Computed values

substitutional Mo on the Al site near the interface of amorphous Al₂O₃ on monolayer MoS₂ (2.3 Å into the amorphous Al2O3 from interface 1, at a site bonded to 4 O, Fermi level at the VBM of monolayer MoS2, against bcc Mo and fcc Al) was studied in r2SCAN+rVV10 (remark: one site in one model; not checked against measurements), where its ΔEf, charge state +1 equals 3.66 eV and its ΔEf, charge state 0 equals 5.82 eV. interstitial H near the interface of Al2O3 on Si(001) (7.9 Å into the Si from interface 2, the lower (001) face of Si against Al2O3, bonded to 2 Si at charge +1, bonded to 1 Si at charge -1, Fermi level at the VBM of Si, against H2 molecules) was studied in HISS (remark: one site in one model; its depth differs with its charge; not checked against measurements), where its ΔEf, charge state +1 equals 0.71 eV. Cu(C2H5) adsorbed on Al/Cu-terminated η2-CuAl(001) (axes b < c < a) was studied in rev-vdW-DF2 (remark: this method missed its lab check), where its formation energy relative to Cu(s), CH₄(g) and H₂(g) equals 1.14 eV. interstitial H near the interfaces of the ZrO₂/SiO₂/Si(001) structure (2.4 Å into the amorphous ZrO2 from interface 2, the first interface of SiO2 with ZrO2, bonded to 1 O at charge +1, bonded to 2 Zr at charge -1, Fermi level at the VBM of Si, against H2 molecules) was studied in HISS (remark: one site in one model; the H stays a proton, with its electrons on the stack's own atoms; not checked against measurements), where its ΔEf, charge state 0 equals 0.60 eV.